First-principles data

* tetragonal Cu6Ca2As5(105) in I4/mmm, tetragonal: r²SCAN E_surf 0.51 J/m2
* chalcopyrite cadmium silicon diarsenide(101) in I-42d, tetragonal: r²SCAN E_surf 0.77 J/m2
* orthorhombic BiRaO2Cl(010) in Cmcm, orthorhombic: r²SCAN+rVV10 E_surf 0.44 J/m2
* orthorhombic In2Co3Ge2(010) in Immm, orthorhombic: r²SCAN E_surf 0.81 J/m2
* orthorhombic Pt2La3Ca(100) in Pmc21, orthorhombic: r²SCAN E_surf 0.70 J/m2
* hexagonal Zn3Ni2Sc3(11-21) in P-62m, hexagonal, treated as non-magnetic: r²SCAN E_surf 1.36 J/m2
* MnFeSi2 in P21, (010) surface: r²SCAN E_surf 1.88 J/m2
* triclinic SrBa3Sb2O9(-111) in P-1, triclinic: r²SCAN (remark: perhaps lowered by a distortion) E_surf 1.07 J/m2
* trigonal RuLiRb2H6(21-30) in P-3m1, trigonal: r²SCAN E_surf 0.31 J/m2
* orthorhombic SnCaSr(101) in Pnma, orthorhombic: r²SCAN+rVV10 E_surf 0.79 J/m2
* monoclinic Bi5InHg2(20-1) in Cm, monoclinic: r²SCAN+rVV10 E_surf 0.43 J/m2
* alpha-tin(II) tungstate(010): r²SCAN (remark: may be polar) E_surf 1.81 J/m2
* trigonal Ir2LaO6(0001) in P-31m, trigonal: r²SCAN (remark: may be polar) E_surf 1.09 J/m2
* tetragonal Cu2LiP2(101) in I4/mmm, tetragonal: r²SCAN E_surf 0.68 J/m2
* D019 trititanium aluminide(0001): r²SCAN E_surf 2.18 J/m2
* tetragonal Ga2SiSe(211) in I-42d, tetragonal: r²SCAN+rVV10 E_surf 0.89 J/m2